First-principles data

crystal  method  remark  Schottky barrier to the conduction band [eV]  Schottky barrier to the valence band [eV]
rhombohedral PdCoO2 (0001)/trigonal GaPO4 (0001) contact  r²SCAN+rVV10 with HSE06 band edges  this method failed a lab check: a barrier's change between two metals on one substrate  2.24  4.48
InGaAs2 (001) with a Cr3Si overlayer  r²SCAN with HSE06 band edges  this method failed a lab check: a barrier's change between two contacts on one III–V crystal; this method failed a lab check: a barrier's change between two nitrides or other such compounds on Si or Ge  -0.04  0.56
face-centered cubic Pt (111)/orthorhombic SrCaGe (001) contact  r²SCAN+rVV10 with HSE06 band edges  this method failed a lab check: a barrier's change between two metals on one substrate  0.68  0.17
BeTe (001) with a TiSi2 overlayer  r²SCAN with HSE06 band edges  this method failed a lab check: a barrier's change between two contacts on one III–V crystal; this method failed a lab check: a barrier's change between two nitrides or other such compounds on Si or Ge  1.55  0.86
orthorhombic YSi (010)/monoclinic B4C (010) contact  r²SCAN+rVV10 with HSE06 band edges  this method failed a lab check: a barrier's change between two metals on one substrate  2.07  1.71
YB12 on AlP(001)  r²SCAN with HSE06 band edges  this method failed its lab check  0.53  1.72
cubic Sc3InN (110)/tetragonal Cu2HgGeS4 (110) contact  r²SCAN+rVV10 with HSE06 band edges  this method failed a lab check: a barrier's change between two metals on one substrate  0.58  0.51
A15 Cr3Si (110)/cubic ScPtSb (110) contact  r²SCAN+rVV10 with HSE06 band edges  this method failed a lab check: a barrier's change between two metals on one substrate  0.68  0.10